Calculated properties

With DFT-PBEsol, we obtain for Y2ScAlN4 (#12) a bulk modulus B of 189 GPa.
With DFT-r2SCAN, we obtain for Hf3RhCo2Al3 (#189) a bulk modulus B of 164 GPa.
Calculations on CoAgSn2 (#164) with vdW-DF yield a bulk modulus B of 65 GPa.
Calculations on Ru2CuAl (#123) with DFT-PBEsol yield a bulk modulus B of 233 GPa.
With DFT-PBEsol, we obtain for HfZr3Co4Fe4In4 (#215) a bulk modulus B of 176 GPa.
Calculations on Mn2PbAl (#123) with MACE-MPA-0 (machine-learned potential) (remark: doubtful: it relaxed to a cell whose proportions differ from the given one's by over 8%) yield a bulk modulus B of 69 GPa.
With DFT-HSE06, we obtain for Rb3CrH6 (#225) a bulk modulus B of 22 GPa.
Calculations on Hg2Zn2SeTe3 (#115) with DFT-PBEsol yield a bulk modulus B of 48 GPa.
Calculations on NbMn4Co (#216) with DFT-r2SCAN (remark: doubtful) yield a bulk modulus B of 168 GPa.
With DFT-PBEsol, we obtain for PtCu3Al4 (#229) a bulk modulus B of 152 GPa.
Calculations on Mn2GeSe4 (#121) with DFT-PBEsol yield a bulk modulus B of 28 GPa.
With DFT-PBEsol, we obtain for TiRhCoTl (#119) (fixed TiRhCoCd cell) a bulk modulus B of 228 GPa.
With EAM (force field), we obtain for Ta7Mo (#166) a bulk modulus B of 200 GPa.
Calculations on inverse perovskite Yb3AlC with DFT-PBEsol yield a bulk modulus B of 44 GPa.
Calculations on InSeF (#12) with SevenNet-0+D3(BJ) (machine-learned potential) yield a bulk modulus B of 41 GPa.
With MACE-MPA-0 (machine-learned potential), we obtain for RbCoO6Cl (#149) a bulk modulus B of 59 GPa.
Calculations on Zr3Si4C7 (#160) with SevenNet-0 (machine-learned potential) yield a bulk modulus B of 187 GPa.
With DFT-PBEsol, we obtain for CsNiIrCl6 (#149) a bulk modulus B of 23 GPa.
With MACE-MPA-0 (machine-learned potential), we obtain for Ca2AuGe2 (C2/m) a bulk modulus B of 55 GPa.
Calculations on Zr3Pt (#63) with DFT-r2SCAN yield a bulk modulus B of 112 GPa.
Calculations on Sc4As2Se3 (C2/m) with SevenNet-0 (machine-learned potential) yield a bulk modulus B of 46 GPa.
Calculations on CuAlSnSe4 (#74) with MACE-MPA-0 (machine-learned potential) yield a bulk modulus B of 58 GPa.
Calculations on Ca2Zn4AlGa3 (C222) with PET-OMat-S (machine-learned potential) yield a bulk modulus B of 54 GPa.
With PET-OMAD-S+D3(BJ) (machine-learned potential), we obtain for Zr3Hf2S7Se3 (#156) a bulk modulus B of 47 GPa.